Computed values

With DFT-PBEsol, we obtain for ordered BeSnP0.5As1.5 (space group #5) (-1.5% biaxial strain in the (001) plane) (remark: without LO-TO splitting) a top optical phonon of 590 cm⁻¹.

Calculations on Ba2SrSnSe3S (space group #6) with DFT-r2SCAN (remark: without LO-TO splitting) yield a top optical phonon of 199 cm⁻¹.

Calculations on ZnInGaTe2Se2 (space group #5) with MACE-MPA-0 (machine-learned potential) yield a volume of 30 Å³ per atom.

Calculations on HfNb3Zn4 (space group #139) with DFT-r2SCAN yield a lowest optical phonon at the zone centre (negative if imaginary) of 35.23 cm⁻¹.